Relaxed structures from a DFT study of interstitial Ti at the 90° Shockley partial in Ge (Fd-3m)

They can include metastable forms and reference structures, such as a clean host or a free molecule. Learned potentials proposed many of the starting structures, and made any amorphous part.

The defect in the dipole's cell (Ge576Ti, charge +1, net moment 3 μB), relaxed in r2SCAN:
577
Lattice="19.6782 -19.7375 0.0104 21.9969 19.7375 -0.0297 0 0 16.0607" pbc="T T T"
Ge 20.507 -16.855 0.014
Ge 22.787 -16.017 0.013
Ge 15.739 -13.562 0.008
Ge 22.696 -13.559 0.009
Ge 18.057 -12.736 0.011
Ge 24.975 -12.694 0.007
Ge 11.01 -10.289 0.012
Ge 18.022 -10.269 0.008
Ge 24.948 -10.252 0.003
Ge 20.345 -9.452 0.007
Ge 20.373 -6.991 0.008
Ge 27.269 -6.998 -0.005
Ge 15.733 -6.159 0.002
Ge 22.698 -6.171 0.004
Ge 29.576 -6.204 0.017
Ge 8.613 -6.142 0.007
Ge 29.614 -3.761 0.021
Ge 15.834 -3.69 0.003
Ge 22.794 -3.712 0.004
Ge 3.83 -2.876 0.019
Ge 18.207 -2.88 0.002
Ge 25.132 -2.909 -0.004
Ge 18.52 -0.428 0.011
Ge 1.13 0.416 0.031
Ge 20.855 0.419 -0.009
Ge 35.539 2.82 -0.001
Ge 7.673 2.918 -0.005
Ge 21.146 2.871 0.002
Ge 14.356 3.019 0.017
Ge 30.63 3.649 0.033
Ge 23.492 3.707 0
Ge 37.839 3.711 -0.012
Ge 16.658 3.764 0.004
Ge 30.647 6.15 0.006
Ge 16.719 6.2 0.006
Ge 23.603 6.168 -0.002
Ge 33.016 6.941 -0.016
Ge 19.024 7.007 -0.001
Ge 25.944 6.98 0.001
Ge 25.98 9.449 -0.004
Ge 12.158 9.457 -0.013
Ge 19.046 9.454 0.001
Ge 14.458 10.251 0.022
Ge 21.349 10.283 -0.008
Ge 28.313 10.263 0.005
Ge 21.315 12.739 -0.01
Ge 28.29 12.742 -0.007
Ge 16.722 13.502 -0.014
Ge 23.619 13.566 -0.012
Ge 23.524 16.025 -0.014
Ge 18.898 16.831 -0.014
Ge 3.496 -0.413 0.081
Ge 7.95 0.45 0.072
Ge 14.435 12.683 0.055
Ge 31.929 -3.036 0.151
Ge 13.924 0.642 0.276
Ge 32.498 -0.716 0.715
Ge 11.604 0.649 1.305
Ge 34.809 -0.624 1.742
Ge 11.042 3.001 1.842
Ge 12.199 -6.082 1.942
Ge 12.234 -3.577 1.875
Ge 8.716 7.066 1.938
Ge 17.05 -16.853 2.019
Ge 19.344 -16.013 2.022
Ge 19.237 -13.557 2.017
Ge 26.124 -13.527 1.999
Ge 14.515 -12.789 2.016
Ge 21.539 -12.732 2.014
Ge 14.506 -10.293 2.009
Ge 21.503 -10.275 2.012
Ge 28.377 -10.25 1.983
Ge 16.845 -9.461 2.018
Ge 30.69 -9.497 2.003
Ge 9.84 -9.435 2.023
Ge 23.806 -9.443 2.013
Ge 30.683 -7.078 2.012
Ge 16.876 -6.982 2.022
Ge 23.831 -6.992 2.012
Ge 9.845 -6.924 2.01
Ge 19.222 -6.171 2.018
Ge 26.143 -6.18 2.005
Ge 5.034 -3.687 2.033
Ge 19.326 -3.704 2.022
Ge 26.23 -3.728 2.012
Ge 35.223 -3.02 2.011
Ge 21.676 -2.878 2.013
Ge 28.545 -2.938 2.034
Ge 7.356 -2.825 2.043
Ge 14.679 -2.817 1.988
Ge 28.797 -0.479 1.992
Ge 21.955 -0.423 1.997
Ge 17.491 0.423 2.04
Ge 24.324 0.418 1.967
Ge 39.375 0.422 1.988
Ge 4.265 2.887 2.014
Ge 17.716 2.879 2.015
Ge 24.639 2.87 2.002
Ge 34.209 3.543 1.992
Ge 20.036 3.706 2.012
Ge 27.026 3.664 2.027
Ge 6.509 3.769 1.98
Ge 13.271 3.898 1.998
Ge 27.116 6.143 2.003
Ge 34.171 6.062 1.992
Ge 20.142 6.163 2.007
Ge 13.297 6.303 2.011
Ge 29.48 6.928 2.046
Ge 15.607 7.032 2.014
Ge 22.46 6.998 2.005
Ge 29.507 9.435 2.011
Ge 15.612 9.459 2.025
Ge 22.497 9.459 2.003
Ge 17.903 10.278 2.009
Ge 24.818 10.283 2.001
Ge 17.867 12.721 2.008
Ge 24.795 12.75 1.999
Ge 20.153 13.554 2
Ge 27.115 13.582 2
Ge 20.055 16.004 1.992
Ge 22.332 16.847 1.992
Ge 22.022 19.309 2.002
Ge 32.975 -6.297 2.106
Ge 15.177 -0.385 2.086
Ge 4.67 0.436 2.088
Ge 31.77 2.737 2.102
Ge 32.964 -3.875 2.169
Ge 7.084 -0.355 2.197
Ge 31.149 0.29 2.489
Ge 11.741 -0.357 3.609
Ge 35.777 0.36 3.842
Ge 11.132 -2.765 3.91
Ge 38.188 -0.439 3.936
Ge 9.886 3.854 3.862
Ge 9.872 6.277 3.922
Ge 20.515 -16.85 4.03
Ge 22.793 -16.01 4.031
Ge 15.733 -13.58 4.02
Ge 22.691 -13.56 4.023
Ge 18.053 -12.748 4.022
Ge 24.978 -12.73 4.017
Ge 11.008 -10.301 4.025
Ge 18.024 -10.282 4.021
Ge 24.938 -10.287 4.016
Ge 20.345 -9.461 4.02
Ge 27.231 -9.47 3.999
Ge 13.337 -9.428 4.007
Ge 20.377 -6.999 4.02
Ge 27.232 -7.044 4.013
Ge 13.352 -6.923 3.985
Ge 29.541 -6.311 4.015
Ge 22.697 -6.17 4.018
Ge 8.683 -6.054 4.029
Ge 15.715 -6.131 4.027
Ge 29.562 -3.905 4.033
Ge 36.34 -3.773 4.044
Ge 22.799 -3.712 4.016
Ge 15.788 -3.649 4.035
Ge 8.671 -3.532 4.023
Ge 3.801 -2.886 4.03
Ge 18.183 -2.865 4.031
Ge 25.122 -2.89 4.013
Ge 3.477 -0.422 4.037
Ge 25.359 -0.434 3.993
Ge 1.15 0.425 4.012
Ge 20.866 0.417 4.041
Ge 27.677 0.385 3.97
Ge 28.167 2.813 4.044
Ge 35.501 2.828 3.984
Ge 14.292 2.908 3.982
Ge 21.155 2.872 4.018
Ge 7.62 3.017 4.014
Ge 16.604 3.709 4.018
Ge 23.5 3.705 4.011
Ge 37.821 3.689 3.989
Ge 16.697 6.162 4.019
Ge 23.614 6.172 4.008
Ge 33.003 6.926 4.008
Ge 19.006 6.982 4.013
Ge 25.957 6.99 4.008
Ge 12.159 7.07 4.015
Ge 19.036 9.434 4.011
Ge 12.152 9.488 4.023
Ge 25.998 9.469 4.005
Ge 14.468 10.236 4.042
Ge 21.338 10.271 4.011
Ge 28.338 10.3 4.01
Ge 21.307 12.728 4.008
Ge 28.338 12.796 4.003
Ge 16.721 13.521 4.024
Ge 23.608 13.555 4.004
Ge 23.505 16.012 3.999
Ge 18.906 16.846 3.998
Ge 18.496 -0.412 4.088
Ge 14.035 0.446 4.065
Ge 30.614 3.554 4.124
Ge 30.653 6.069 4.067
Ge 14.454 12.656 4.078
Ge 31.793 -3.016 4.181
Ge 8.048 0.628 4.301
Ge 31.208 -0.682 4.804
Ge 10.358 0.64 5.343
Ge 28.894 -0.654 5.801
Ge 39.354 0.411 5.946
Ge 10.92 2.981 5.871
Ge 17.023 -16.863 6.033
Ge 19.325 -16.027 6.037
Ge 19.226 -13.568 6.034
Ge 26.122 -13.511 6.04
Ge 14.557 -12.739 6.026
Ge 21.53 -12.743 6.033
Ge 14.529 -10.261 6.013
Ge 21.492 -10.287 6.031
Ge 28.384 -10.261 6.002
Ge 23.795 -9.462 6.023
Ge 30.683 -9.464 6.038
Ge 9.838 -9.442 6.033
Ge 16.863 -9.446 6.025
Ge 16.892 -6.977 6.023
Ge 23.813 -7.015 6.027
Ge 30.678 -7.043 6.047
Ge 9.845 -6.936 6.032
Ge 19.234 -6.168 6.026
Ge 26.118 -6.212 6.021
Ge 12.193 -6.09 6.009
Ge 26.172 -3.778 6.028
Ge 5.016 -3.707 6.027
Ge 19.342 -3.707 6.025
Ge 12.222 -3.587 5.985
Ge 28.473 -3.035 6.017
Ge 21.689 -2.876 6.025
Ge 35.172 -2.925 6.027
Ge 7.318 -2.821 6.019
Ge 34.905 -0.457 5.953
Ge 21.984 -0.423 6.035
Ge 24.317 0.424 6.017
Ge 4.27 2.9 6.029
Ge 17.701 2.872 6.03
Ge 24.631 2.876 6.021
Ge 13.23 3.742 5.999
Ge 20.031 3.698 6.023
Ge 27.003 3.691 6.024
Ge 34.319 3.67 6.022
Ge 6.52 3.792 6.043
Ge 34.234 6.145 6.011
Ge 13.265 6.188 6.008
Ge 20.139 6.16 6.021
Ge 27.109 6.16 6.019
Ge 8.732 7.045 5.957
Ge 15.574 6.983 6.028
Ge 22.462 6.987 6.018
Ge 29.466 6.959 6.039
Ge 15.596 9.42 6.043
Ge 22.497 9.449 6.016
Ge 29.5 9.451 6.02
Ge 17.895 10.245 6.019
Ge 24.817 10.271 6.014
Ge 17.872 12.688 6.015
Ge 24.788 12.737 6.009
Ge 20.15 13.555 6.013
Ge 27.106 13.565 6.009
Ge 20.062 16.013 6.009
Ge 22.342 16.852 6.008
Ge 22.04 19.319 5.984
Ge 32.979 -6.275 6.085
Ge 32.957 -3.854 6.135
Ge 14.634 -2.815 6.069
Ge 6.803 -0.384 6.13
Ge 4.499 0.433 6.069
Ge 17.322 0.428 6.1
Ge 31.998 2.799 6.123
Ge 14.895 -0.347 6.205
Ge 32.638 0.394 6.433
Ge 10.228 -0.39 7.621
Ge 10.852 -2.802 7.916
Ge 27.916 0.353 7.88
Ge 36.04 0.379 7.933
Ge 9.889 3.841 7.912
Ge 20.506 -16.855 8.046
Ge 22.787 -16.017 8.045
Ge 15.738 -13.563 8.04
Ge 22.696 -13.56 8.04
Ge 18.056 -12.736 8.043
Ge 24.974 -12.694 8.038
Ge 11.01 -10.293 8.043
Ge 18.023 -10.269 8.04
Ge 24.947 -10.252 8.035
Ge 13.347 -9.452 8.022
Ge 20.345 -9.451 8.038
Ge 27.249 -9.436 8.01
Ge 13.379 -6.964 8
Ge 20.374 -6.988 8.04
Ge 27.268 -6.996 8.028
Ge 15.734 -6.159 8.033
Ge 22.698 -6.165 8.036
Ge 8.613 -6.143 8.037
Ge 36.33 -3.8 8.007
Ge 8.529 -3.666 8.028
Ge 15.836 -3.689 8.034
Ge 22.802 -3.704 8.039
Ge 18.209 -2.879 8.035
Ge 25.132 -2.879 8.032
Ge 18.527 -0.427 8.043
Ge 25.503 -0.433 7.967
Ge 38.343 -0.437 7.988
Ge 20.864 0.417 8.026
Ge 28.203 2.818 7.988
Ge 35.529 2.819 8.03
Ge 7.672 2.918 8.026
Ge 21.15 2.87 8.032
Ge 14.355 3.019 8.047
Ge 30.615 3.594 8.045
Ge 23.496 3.704 8.03
Ge 37.83 3.708 8.023
Ge 16.658 3.763 8.035
Ge 30.65 6.095 8.031
Ge 16.719 6.199 8.037
Ge 23.607 6.165 8.027
Ge 9.864 6.262 7.967
Ge 32.999 6.94 8.014
Ge 12.162 7.037 8.01
Ge 19.023 7.007 8.029
Ge 25.947 6.979 8.028
Ge 25.981 9.448 8.025
Ge 12.157 9.458 8.019
Ge 19.046 9.454 8.031
Ge 14.46 10.244 8.049
Ge 21.349 10.283 8.023
Ge 28.314 10.263 8.029
Ge 21.315 12.74 8.021
Ge 28.29 12.741 8.02
Ge 16.722 13.503 8.013
Ge 23.619 13.567 8.019
Ge 23.524 16.026 8.018
Ge 18.899 16.833 8.013
Ge 29.576 -6.197 8.051
Ge 29.611 -3.752 8.06
Ge 3.829 -2.876 8.051
Ge 3.493 -0.413 8.114
Ge 1.126 0.416 8.065
Ge 7.95 0.45 8.103
Ge 14.439 12.673 8.078
Ge 31.923 -2.995 8.172
Ge 13.925 0.641 8.306
Ge 32.497 -0.655 8.681
Ge 11.605 0.649 9.335
Ge 34.789 -0.639 9.758
Ge 12.234 -3.576 9.905
Ge 11.042 3.001 9.872
Ge 19.236 -13.557 10.047
Ge 26.124 -13.527 10.03
Ge 14.508 -12.792 10.045
Ge 21.539 -12.731 10.045
Ge 14.504 -10.295 10.039
Ge 21.504 -10.274 10.042
Ge 28.376 -10.249 10.014
Ge 16.843 -9.462 10.049
Ge 30.688 -9.493 10.036
Ge 23.807 -9.439 10.044
Ge 30.681 -7.073 10.045
Ge 23.835 -6.988 10.042
Ge 9.845 -6.923 10.04
Ge 19.223 -6.17 10.049
Ge 26.145 -6.169 10.035
Ge 12.199 -6.081 9.972
Ge 26.239 -3.715 10.038
Ge 35.228 -3.026 10.033
Ge 21.679 -2.875 10.045
Ge 14.679 -2.816 10.018
Ge 21.974 -0.42 10.031
Ge 28.797 -0.446 10.004
Ge 24.349 0.409 9.985
Ge 39.362 0.419 10.021
Ge 4.266 2.887 10.045
Ge 17.716 2.88 10.046
Ge 24.653 2.863 10.024
Ge 34.175 3.536 10.021
Ge 20.037 3.706 10.04
Ge 27.043 3.656 10.015
Ge 6.51 3.769 10.011
Ge 13.271 3.897 10.028
Ge 27.124 6.136 10.023
Ge 34.163 6.057 10.016
Ge 20.143 6.163 10.037
Ge 13.298 6.302 10.041
Ge 29.484 6.936 10.049
Ge 15.608 7.032 10.044
Ge 22.462 6.997 10.033
Ge 8.716 7.067 9.969
Ge 29.506 9.437 10.035
Ge 22.498 9.458 10.033
Ge 17.903 10.279 10.039
Ge 24.819 10.282 10.03
Ge 17.866 12.722 10.036
Ge 24.795 12.749 10.029
Ge 20.152 13.555 10.03
Ge 27.116 13.581 10.029
Ge 20.053 16.005 10.021
Ge 22.33 16.848 10.023
Ge 22.013 19.309 10.036
Ge 17.047 -16.855 10.05
Ge 19.341 -16.014 10.054
Ge 9.839 -9.433 10.051
Ge 16.877 -6.982 10.053
Ge 32.977 -6.305 10.12
Ge 5.034 -3.688 10.063
Ge 19.329 -3.703 10.054
Ge 28.551 -2.909 10.074
Ge 7.356 -2.826 10.073
Ge 15.178 -0.385 10.116
Ge 4.669 0.435 10.119
Ge 17.492 0.423 10.07
Ge 31.713 2.774 10.11
Ge 15.612 9.458 10.054
Ge 32.973 -3.889 10.162
Ge 7.084 -0.355 10.228
Ge 31.099 0.369 10.359
Ge 11.741 -0.357 11.639
Ge 11.131 -2.765 11.94
Ge 35.746 0.347 11.865
Ge 9.887 3.853 11.893
Ge 15.729 -13.585 12.047
Ge 24.979 -12.727 12.048
Ge 24.941 -10.282 12.046
Ge 20.346 -9.46 12.05
Ge 27.233 -9.464 12.03
Ge 13.337 -9.427 12.036
Ge 27.238 -7.036 12.041
Ge 13.352 -6.922 12.015
Ge 29.543 -6.293 12.049
Ge 22.7 -6.166 12.049
Ge 22.808 -3.709 12.046
Ge 25.132 -2.882 12.043
Ge 25.384 -0.428 12.024
Ge 38.169 -0.442 11.973
Ge 1.149 0.425 12.042
Ge 27.708 0.386 12.019
Ge 35.485 2.819 12.002
Ge 14.292 2.908 12.012
Ge 21.159 2.872 12.045
Ge 7.621 3.016 12.045
Ge 16.605 3.711 12.049
Ge 23.505 3.704 12.029
Ge 37.81 3.684 12.018
Ge 23.616 6.171 12.035
Ge 9.872 6.276 11.952
Ge 32.999 6.929 12.032
Ge 19.006 6.983 12.043
Ge 25.96 6.986 12.028
Ge 12.159 7.07 12.045
Ge 19.036 9.435 12.041
Ge 26 9.465 12.033
Ge 21.338 10.271 12.041
Ge 28.338 10.299 12.036
Ge 21.306 12.728 12.038
Ge 28.338 12.796 12.033
Ge 23.608 13.554 12.035
Ge 23.503 16.011 12.029
Ge 18.903 16.846 12.029
Ge 20.516 -16.85 12.06
Ge 22.794 -16.008 12.061
Ge 22.693 -13.558 12.053
Ge 18.05 -12.75 12.052
Ge 11.008 -10.299 12.053
Ge 18.023 -10.283 12.051
Ge 20.379 -6.998 12.05
Ge 8.683 -6.054 12.059
Ge 15.714 -6.13 12.057
Ge 29.573 -3.882 12.066
Ge 36.338 -3.776 12.069
Ge 15.788 -3.649 12.066
Ge 8.671 -3.532 12.053
Ge 3.8 -2.887 12.061
Ge 18.182 -2.865 12.061
Ge 3.475 -0.423 12.068
Ge 18.497 -0.411 12.119
Ge 14.035 0.446 12.095
Ge 20.868 0.417 12.065
Ge 28.159 2.821 12.054
Ge 30.585 3.605 12.126
Ge 30.642 6.101 12.083
Ge 16.697 6.164 12.051
Ge 12.153 9.488 12.052
Ge 14.467 10.238 12.07
Ge 14.452 12.659 12.101
Ge 16.72 13.519 12.055
Ge 31.826 -3.037 12.171
Ge 8.05 0.628 12.331
Ge 31.317 -0.668 12.608
Ge 10.359 0.64 13.373
Ge 29.062 -0.57 13.819
Ge 10.921 2.981 13.901
Ge 14.524 -10.267 14.041
Ge 28.385 -10.26 14.031
Ge 26.137 -6.188 14.049
Ge 12.193 -6.09 14.039
Ge 26.218 -3.745 14.049
Ge 12.221 -3.587 14.015
Ge 7.318 -2.822 14.049
Ge 34.908 -0.465 14.011
Ge 24.31 0.431 14.025
Ge 39.35 0.41 13.973
Ge 24.623 2.882 14.05
Ge 13.231 3.742 14.029
Ge 20.033 3.699 14.05
Ge 26.992 3.693 14.03
Ge 34.224 6.132 14.034
Ge 13.266 6.188 14.037
Ge 27.1 6.163 14.05
Ge 8.732 7.045 13.987
Ge 22.463 6.986 14.045
Ge 22.497 9.448 14.046
Ge 24.818 10.268 14.043
Ge 17.87 12.688 14.047
Ge 24.789 12.735 14.039
Ge 20.149 13.554 14.044
Ge 27.107 13.563 14.039
Ge 20.059 16.012 14.04
Ge 22.34 16.851 14.038
Ge 22.039 19.318 14.013
Ge 17.024 -16.864 14.058
Ge 19.326 -16.026 14.064
Ge 19.227 -13.566 14.063
Ge 26.123 -13.511 14.069
Ge 14.551 -12.748 14.054
Ge 21.533 -12.739 14.062
Ge 21.497 -10.281 14.06
Ge 16.859 -9.451 14.055
Ge 23.802 -9.451 14.053
Ge 30.684 -9.465 14.067
Ge 9.838 -9.441 14.062
Ge 16.889 -6.98 14.052
Ge 23.828 -7 14.056
Ge 30.68 -7.044 14.073
Ge 9.844 -6.935 14.063
Ge 32.98 -6.277 14.114
Ge 19.232 -6.17 14.055
Ge 5.016 -3.709 14.057
Ge 19.339 -3.709 14.055
Ge 28.521 -2.955 14.053
Ge 21.688 -2.878 14.052
Ge 35.176 -2.935 14.061
Ge 14.633 -2.815 14.099
Ge 21.978 -0.425 14.065
Ge 4.501 0.433 14.098
Ge 17.319 0.429 14.128
Ge 31.965 2.817 14.086
Ge 4.271 2.9 14.058
Ge 17.702 2.873 14.06
Ge 34.316 3.648 14.053
Ge 6.521 3.792 14.073
Ge 20.14 6.16 14.05
Ge 15.573 6.987 14.059
Ge 29.453 6.97 14.057
Ge 15.594 9.426 14.075
Ge 29.496 9.46 14.053
Ge 17.895 10.246 14.05
Ge 32.959 -3.856 14.154
Ge 6.804 -0.384 14.16
Ge 14.893 -0.347 14.235
Ge 32.598 0.371 14.386
Ge 10.229 -0.389 15.651
Ge 10.852 -2.802 15.947
Ti 30.45 1.005 15.946
Ge 9.889 3.841 15.942
Ge 27.249 -9.437 16.039
Ge 13.378 -6.964 16.03
Ge 36.327 -3.8 16.046
Ge 25.429 -0.46 15.998
Ge 38.35 -0.439 16.02
Ge 27.822 0.37 15.95
Ge 36.048 0.386 15.973
Ge 28.145 2.862 16.038
Ge 9.865 6.263 15.996
Ge 12.163 7.036 16.04
Ge 13.349 -9.453 16.052
Ge 8.529 -3.666 16.058
